Simulation summary

Ni5Au7AgSb3 in Amm2 / PBEsol / formation energy per atom 0.09 eV atom⁻¹
AuAlTeSe in Pmm2 / PBE+D3(BJ) / cell parameter a 4.053 Å / b 4.109 Å / unit cell dimension c 5.694 Å / density ρ 7.539 g/cm^3 / average nearest-neighbor distance 2.651 Å / shortest Te–neighbor distance in the first coordination shell 2.738 Å
carobbiite (KF), [001] axis strained uniaxially by -1% / PBEsol / strain energy per atom 0.572 meV/atom / uniaxial stress (tension positive) -0.716 GPa
Ba2ZrTiO6 in P4/mmm / HSEsol / computed direct gap Eg,dir 3.816 eV
Ni4GeSi3 in Pm / PBEsol / electronic DOS in a window of about ±0.2 eV centered on the Fermi energy 0.262 states/eV per atom
IrCoNiSi6 in Imm2 / PET-OMat-S (machine-learned potential) / V/N 13.9 Å^3/atom
FePtCo in P3m1 / PBE / V/N 13.2 Å^3/atom
RuRhCo2 in P3m1, -1.5% biaxial strain in the (0001) plane / PW91 / total magnetic moment per atom 0.75 μ_B/atom
In2GaP2As in Imm2 / PBEsol / formation energy per atom -0.24 eV atom⁻¹
Ga4Al2P5As in Pmm2, -1.5% uniaxial strain along [010], other dimensions held / r2SCAN / hole effective mass mh* harmonically averaged over directions 0.262 m₀
Zr2TiNbC2Si2 in Pmm2, +1.6% biaxial strain in the (010) plane / r2SCAN / cell parameter a 3.178 Å / b 5.936 Å / unit cell dimension c 6.705 Å / density ρ 5.297 g/cm^3 / average nearest-neighbor distance 2.301 Å / shortest C–neighbor distance in the first coordination shell 2.157 Å
K2VGe3O9 in P63/m / PBE+U / maximum site-projected spin moment 1.000 μ_B
SrCaTi2O6 in Cmcm / PBE / V/N 11.9 Å^3/atom
Ga2NAs in R3m / LDA / V/N 16.4 Å^3/atom
ordered HgS0.6Se0.4 in R-3m / rSCAN (remark: doubtful: it includes the strain energy of another functional's geometry) / formation energy per atom -0.07 eV atom⁻¹
YAl3B2N6 in P3m1 / PBEsol / V/N 10.4 Å^3/atom
NaLaRu2O6 in I-42m / PBE / maximum site-projected spin moment 1.062 μ_B
Fe6TeSe5 in R32 / PBE / V/N 17.7 Å^3/atom
NaBiPb2O6 in P4mm / SevenNet-0 (machine-learned potential) (remark: without LO-TO splitting) / highest Γ-point phonon frequency 606 cm-1
GaC in P63/mmc, at the lattice parameters of NbC / BLYP / computed band-gap energy 0.00 eV
B2TaNbO8 in I-4m2 / MACE-MPA-0 (machine-learned potential) / elastic modulus C44 140.1 GPa / Poisson's ratio (Voigt–Reuss–Hill average) 0.261 / polycrystalline P-wave velocity 8.077 km s⁻¹ / S-wave velocity of the polycrystalline material 4.596 km s⁻¹ / ΘD (elastic) 727.6 K
NaNbO3 in Amm2, uniaxial ε_[010] = -3%, ε⊥ = 0 / PBEsol / strain energy per atom 9.497 meV/atom / uniaxial stress (tension positive) -8.559 GPa
Pt2CuAl5 in Pm / r2SCAN / cell parameter a 4.491 Å / b 3.019 Å / unit cell dimension c 8.824 Å / density ρ 8.376 g/cm^3 / average nearest-neighbor distance 2.559 Å / β angle of the conventional unit cell 102.7 °
SnMgSSe in Pmm2 / r2SCAN / density ρ 4.423 g/cm^3 / average nearest-neighbor distance 2.657 Å / cell parameter a 4.086 Å / b 5.556 Å / unit cell dimension c 4.201 Å / average of the 4 shortest interatomic distances from the Sn site 2.848 Å